First-principles data

PET-OMat-S (machine-learned potential) run on TiVP4O14 [P1], under biaxial strain of -2% in the (001) plane finished: V/N = 13.2 A^3/atom
Stillinger-Weber (force field) run on Zn2SSe [P3m1], -3.6% biaxial strain in the (0001) plane finished: V/N = 20.5 A^3/atom